DFT results

ωB97X-D3(BJ) gives gaseous InF3(PMe3)⁻ (doublet, anion of: trifluoro(trimethylphosphine)indium) a shortest central atom–ligand distance d(In–F) of 2.085 angstrom, a longest center-to-ligand In–F distance of 2.097 angstrom, an In–P distance of 2.683 angstrom, a minimum bond angle θ(F–In–F) of 114 °, a ∠(F–In–F)_max of 116 ° and a smallest angle subtended at indium by its fluorine and phosphorus neighbours of 75 °.